DFT results

Compound, Functional, "d_min(P–Rh), adsorbate P to surface Rh [Å]", Length of the F–P bond in the adsorbed state [Å]
PF3 adsorbed on Rh(100), rev-vdW-DF2, 2.14, 1.58